{"formula": "sinoite (Si2N2O)", "case": "Al substituting for Si paired with a N vacancy", "xc": "PBE0", "remark": "Al_Si–v_N(+2) can rearrange into a lower defect; Al_Si–v_N can rearrange into a lower defect", "charge-state transition level (2+/0) referenced to the VBM [eV]": 1.35}
{"formula": "Ba3P2Se8", "sg": "P21/c, #14", "case": "O substituting for Se, site 4e at 0.12 0.55 0.15, in the growth that favours it most", "xc": "r2SCAN+rVV10 with HSE06 band edges", "midgap formation energy [eV]": 0.39}